Computed values

| Formula | Space group | Method | Remark | Relative energy E_rel (reference: Ia-3 structure) [meV per atom] |
|---|---|---|---|---|
| In2O3 | Pbcn | r²SCAN | doubtful: it includes the strain energy of another functional's geometry | 38.51 |